{"compound": "Nb2CuCS2", "space_group": "P3m1", "system": "(11-20) surface, 10.0 Å film", "method": "r2SCAN", "mean density of states in a window of roughly ±0.2 eV centred on EF [states/eV per atom]": 0.328}